Computed values

the Al-rich antiphase boundary on (1 0 0) with displacement vector 1/2[1 -1 1] in CsCl-type NiAl by PBEsol + Landauer transport (remark: the same calculation in r2SCAN missed its lab check on pure metals' clean boundaries) -> RA product 0.517 fΩ m², mean electron reflectivity 33.9 %, Landauer–Büttiker conductance per unit area 0.6557 ×10¹⁵ S/m²
Σ3 (552)/(112)[1-10] asymmetric tilt grain boundary in fcc Rh by PBEsol + Landauer transport (remark: the same calculation in r2SCAN missed its lab check) -> RA product 0.182 fΩ m², average electron reflection coefficient, incident from the (552) grain 28.8 %, average electron reflection coefficient, incident from the (112) grain 29.9 %, Landauer–Büttiker conductance per unit area 1.612 ×10¹⁵ S/m²
asymmetric 67° (1 -2 0)/(-1 -4 2) bicrystal boundary in RhSi (MnP prototype) by r2SCAN + Landauer transport (remark: this method missed its lab check on pure metals' clean boundaries) -> RA product 4.78 fΩ m², average electron reflection coefficient, incident from the (1 -2 0) grain 62.8 %, average electron reflection coefficient, incident from the (-1 -4 2) grain 63.9 %, Landauer–Büttiker conductance per unit area 0.1325 ×10¹⁵ S/m²
asymmetric tilt boundary between (-5 9 -4) and (-18 7 11) planes of two fcc Cu grains rotated by 56.4° about [111] by PBEsol + Landauer transport (remark: the same calculation in r2SCAN missed its lab check; a lower structure may exist; may depend on the cell's size; may not be converged) -> RA product 0.155 fΩ m², average electron reflection coefficient, incident from the (-5 9 -4) grain 14.7 %, average electron reflection coefficient, incident from the (-18 7 11) grain 15.2 %, Landauer–Büttiker conductance per unit area 0.9656 ×10¹⁵ S/m²
the bcc Mo(110) / 3.6 Si atoms per nm² / bcc Mo(110) junction, listed from the bottom up, close-packed rows parallel by LAK + Landauer transport (remark: the same calculation in r2SCAN missed its lab check on sharp joins of pure metals; an idealized interface) -> RA product 0.593 fΩ m², mean electron reflectivity 39.8 %, Landauer–Büttiker conductance per unit area 0.6717 ×10¹⁵ S/m²
Si-terminated fluorite CoSi2(111) / about 10 Å of melt-quenched TaN / Si-terminated fluorite CoSi2(111) junction, lowest total energy of 3 small trial structures, bottom layer first, close-packed directions parallel, both leads aligned with one another by r2SCAN + Landauer transport (remark: this method missed its lab check on sharp joins of pure metals; a learned potential made the glass) -> RA product 4.63 fΩ m², mean electron reflectivity 79.2 %, Landauer–Büttiker conductance per unit area 0.1711 ×10¹⁵ S/m²
Ta-terminated rock-salt TaN(111) / bcc W(110) junction, stack order bottom → top, 5:6 coincidence-lattice match, strained by at most 1%, twist angle 19° between consecutive crystals' close-packed rows by r2SCAN + Landauer transport (remark: this method missed its lab check on sharp joins of pure metals; an idealized interface) -> RA product 1.81 fΩ m², mode-averaged reflection probability of electrons injected from the bottom TaN electrode 78.0 %, average reflection probability R for electrons incident from the upper W side 55.7 %, Landauer–Büttiker conductance per unit area 0.3691 ×10¹⁵ S/m²
asymmetric 22.6° grain boundary (13 -11 3)/(7 13 -9) (Σ13) in fcc Ir by r2SCAN + Landauer transport (remark: this method missed its lab check) -> RA product 0.553 fΩ m², average electron reflection coefficient, incident from the (13 -11 3) grain 52.7 %, average electron reflection coefficient, incident from the (7 13 -9) grain 51.7 %, Landauer–Büttiker conductance per unit area 0.9450 ×10¹⁵ S/m²
bcc Mo(110) / 4 atomic planes of CsCl-type RuAl(110) / bcc Mo(110) junction, bottom-up layer order, 4:2:4 surface-cell ratio, up to 2.8% applied strain, close-packed rows parallel by PBEsol + Landauer transport (remark: the same calculation in r2SCAN missed its lab check on sharp joins of pure metals; an idealized interface) -> RA product 5.09 fΩ m², mean electron reflectivity 86.6 %, Landauer–Büttiker conductance per unit area 0.1701 ×10¹⁵ S/m²
Al-terminated θ-CuAl2(110) / about 10 Å of melt-quenched TiN / Al-terminated θ-CuAl2(110) junction, most stable of 3 small samples, stacking sequence given bottom to top, close-packed rows aligned by r2SCAN + Landauer transport (remark: this method missed its lab check on sharp joins of pure metals; a learned potential made the glass) -> RA product 5.02 fΩ m², mean electron reflectivity 81.7 %, Landauer–Büttiker conductance per unit area 0.1626 ×10¹⁵ S/m²
the fcc Ir(111) / 7 atomic planes of bcc W(110) / fcc Ir(111) junction, listed from the bottom up, matched at 15:14:15 surface cells, strained by up to 1.8%, each crystal's close-packed rows turned from the last one's by 11° then 11°, the two leads twinned by LAK + Landauer transport (remark: the same calculation in r2SCAN missed its lab check on sharp joins of pure metals; an idealized interface) -> RA product 2.70 fΩ m², mean electron reflectivity 83.3 %, Landauer–Büttiker conductance per unit area 0.3084 ×10¹⁵ S/m²
Σ75 (7-51)[11-2] symmetric tilt grain boundary in fcc Au by r2SCAN + Landauer transport (remark: this method missed its lab check; may include another fault beside the boundary; a lower structure may exist; may depend on the cell's size; the boundary is a wide layer; the boundary changed form in its last relaxation) -> RA product 0.0734 fΩ m², mean electron reflectivity 6.16 %, Landauer–Büttiker conductance per unit area 0.8400 ×10¹⁵ S/m²
Si-terminated fluorite NiSi2(111)/N/Si-terminated fluorite NiSi2(111) junction with 8 N atoms/nm², listed bottom first, close-packed rows parallel across the junction, the two leads twinned by LAK + Landauer transport (remark: the same calculation in r2SCAN missed its lab check on sharp joins of pure metals; an idealized interface; a lower structure may exist) -> RA product 7.49 fΩ m², mean electron reflectivity 80.5 %, Landauer–Büttiker conductance per unit area 0.1075 ×10¹⁵ S/m²
Σ5 (001) twist grain boundary in bcc Ta by r2SCAN + Landauer transport (remark: this method missed its lab check) -> RA product 1.30 fΩ m², mean electron reflectivity 69.7 %, Landauer–Büttiker conductance per unit area 0.5366 ×10¹⁵ S/m²
asymmetric 48.6° grain boundary (2 -5 0)/(-14 -1 8) (Σ87) in fluorite CoSi2 by LAK + Landauer transport (remark: the same calculation in r2SCAN missed its lab check on pure metals' clean boundaries; without spin, though a magnetic state lies lower) -> RA product 2.91 fΩ m², average electron reflection coefficient, incident from the (2 -5 0) grain 69.5 %, average electron reflection coefficient, incident from the (-14 -1 8) grain 70.0 %, Landauer–Büttiker conductance per unit area 0.2395 ×10¹⁵ S/m²
asymmetric 53° grain boundary (12 -10 -2 3)/(-4 -6 10 13) in hcp Ru by PBEsol + Landauer transport (remark: the same calculation in r2SCAN missed its lab check) -> RA product 0.787 fΩ m², mean reflection probability, electrons incident from (12 -10 -2 3) grain 51.8 %, mean reflection probability, electrons incident from (-4 -6 10 13) grain 59.0 %, Landauer–Büttiker conductance per unit area 0.7037 ×10¹⁵ S/m²
Σ59 (7-13)[11-2] symmetric tilt grain boundary in fcc Ag by r2SCAN + Landauer transport (remark: this method missed its lab check) -> RA product 0.157 fΩ m², mean electron reflectivity 12.2 %, Landauer–Büttiker conductance per unit area 0.7758 ×10¹⁵ S/m²
the C11b WSi2(110) / one sheet of graphene / C11b WSi2(110) junction, listed from the bottom up, matched at 4:13:4 surface cells, strained by up to 1.2%, each crystal's close-packed rows turned from the last one's by 16° then 16°, taking the sheet's zigzag rows by LAK + Landauer transport (remark: the same calculation in r2SCAN missed its lab check on sharp joins of pure metals; an idealized interface; sensitive to the cell, as the crystal has few channels; a lower structure may exist) -> RA product 37.2 fΩ m², mean electron reflectivity 82.9 %, Landauer–Büttiker conductance per unit area 0.02231 ×10¹⁵ S/m²
asymmetric 21.8° grain boundary (1 -5 3)/(1 -17 5) (Σ21) in bcc W by LAK + Landauer transport (remark: the same calculation in r2SCAN missed its lab check) -> RA product 1.57 fΩ m², average electron reflection coefficient, incident from the (1 -5 3) grain 52.9 %, average electron reflection coefficient, incident from the (1 -17 5) grain 55.0 %, Landauer–Büttiker conductance per unit area 0.3437 ×10¹⁵ S/m²
the antiphase boundary on (0 0 1) with displacement vector 1/2[1 0 0] in fluorite AuAl2 by PBEsol with spin–orbit coupling + Landauer transport (remark: the same calculation in r2SCAN missed its lab check on pure metals' clean boundaries) -> RA product 0.646 fΩ m², mean electron reflectivity 29.7 %, Landauer–Büttiker conductance per unit area 0.4598 ×10¹⁵ S/m²
rock-salt ZrN(001) / bcc Mo(110) junction, stack order bottom → top, 4:6 coincidence-lattice match, strained by at most 1.5%, twist angle 11° between consecutive crystals' close-packed rows by PBEsol + Landauer transport (remark: the same calculation in r2SCAN missed its lab check on sharp joins of pure metals; an idealized interface) -> RA product 1.71 fΩ m², mode-averaged reflection probability of electrons injected from the bottom ZrN electrode 63.5 %, average reflection probability R for electrons incident from the upper Mo side 68.2 %, Landauer–Büttiker conductance per unit area 0.3846 ×10¹⁵ S/m²
fcc Al(111)/Ti-terminated NaCl-type TiN(111) (7 atomic layers)/fcc Al(111) stack, listed from the bottom up, strained by up to 3.7%, close-packed rows parallel, the two leads twinned by LAK + Landauer transport (remark: the same calculation in r2SCAN missed its lab check on sharp joins of pure metals; an idealized interface) -> RA product 7.28 fΩ m², mean electron reflectivity 90.5 %, Landauer–Büttiker conductance per unit area 0.1244 ×10¹⁵ S/m²
MoSi2(110)/TiN(111)/MoSi2(110) trilayer (C11b MoSi2, 11 atomic layers of N-terminated rock-salt TiN), lowest layer named first, shared in-plane supercell holding 3:7:3 surface cells, peak strain 0.8%, angle between close-packed rows across the lower interface 19°, across the upper 19° by r2SCAN + Landauer transport (remark: this method missed its lab check on sharp joins of pure metals; an idealized interface; sensitive to the cell, as the crystal has few channels) -> RA product 17.3 fΩ m², mean electron reflectivity 66.4 %, Landauer–Büttiker conductance per unit area 0.03843 ×10¹⁵ S/m²
Σ9 (114)[1-10] symmetric tilt grain boundary in CsCl-type RuAl by LAK + Landauer transport (remark: the same calculation in r2SCAN missed its lab check on pure metals' clean boundaries) -> RA product 0.843 fΩ m², mean electron reflectivity 52.4 %, Landauer–Büttiker conductance per unit area 0.6219 ×10¹⁵ S/m²
Σ75 (7-51)[11-2] symmetric tilt grain boundary in CsCl-type IrAl by r2SCAN + Landauer transport (remark: this method missed its lab check on pure metals' clean boundaries; may not be converged) -> RA product 7.16 fΩ m², mean electron reflectivity 69.0 %, Landauer–Büttiker conductance per unit area 0.09631 ×10¹⁵ S/m²
interface between NaCl-type TiN(001) and fcc Ir(111), stack order bottom → top, 11:16 coincidence-lattice match, strained by at most 1.8%, twist angle 4° between consecutive crystals' close-packed rows by PBEsol + Landauer transport (remark: the same calculation in r2SCAN missed its lab check on sharp joins of pure metals; an idealized interface; a lower structure may exist) -> RA product 2.79 fΩ m², mode-averaged reflection probability of electrons injected from the bottom TiN electrode 74.3 %, average reflection probability R for electrons incident from the upper Ir side 85.2 %, Landauer–Büttiker conductance per unit area 0.2863 ×10¹⁵ S/m²
hcp Ru(0001) / D022 Al3Hf(112) junction, stack order bottom → top, 14:3 coincidence-lattice match, strained by at most 2.9%, twist angle 25° between consecutive crystals' close-packed rows by PBEsol + Landauer transport (remark: the same calculation in r2SCAN missed its lab check on sharp joins of pure metals; an idealized interface) -> RA product 2.34 fΩ m², 1 − T̄ for electrons incident from the lower Ru (T̄ = mean transmission probability) 83.9 %, mean interface reflection probability for electrons from the upper Al3Hf 42.6 %, Landauer–Büttiker conductance per unit area 0.2703 ×10¹⁵ S/m²
the hcp Ru(0001) / about 20 Å of melt-quenched TaN / hcp Ru(0001) junction, mean of 3 small samples, listed from the bottom up, close-packed rows parallel by r2SCAN + Landauer transport (remark: this method missed its lab check on sharp joins of pure metals; a learned potential made the glass) -> RA product 8.27 fΩ m²
(10-13)[1-210] symmetric tilt grain boundary of hcp Zr by LAK + Landauer transport (remark: the same calculation in r2SCAN missed its lab check) -> RA product 3.21 fΩ m², mean electron reflectivity 63.4 %, Landauer–Büttiker conductance per unit area 0.1977 ×10¹⁵ S/m²
(111)[1-10] symmetric tilt grain boundary in C11b MoSi2 by LAK + Landauer transport (remark: the same calculation in r2SCAN missed its lab check on pure metals' clean boundaries; sensitive to the cell, as the crystal has few channels) -> RA product 14.9 fΩ m², mean electron reflectivity 62.1 %, Landauer–Büttiker conductance per unit area 0.04176 ×10¹⁵ S/m²
the (111)[1-10] symmetric tilt grain boundary in C11b WSi2 by PBEsol with spin–orbit coupling + Landauer transport (remark: the same calculation in r2SCAN missed its lab check on pure metals' clean boundaries; sensitive to the cell, as the crystal has few channels; may not be converged) -> RA product 8.55 fΩ m², mean electron reflectivity 54.9 %, Landauer–Büttiker conductance per unit area 0.06418 ×10¹⁵ S/m²
the (213) twin boundary in θ-CuAl2 by r2SCAN + Landauer transport (remark: this method missed its lab check on pure metals' clean boundaries; may include another fault beside the boundary) -> RA product 0.652 fΩ m², mean electron reflectivity 39.3 %, Landauer–Büttiker conductance per unit area 0.6027 ×10¹⁵ S/m²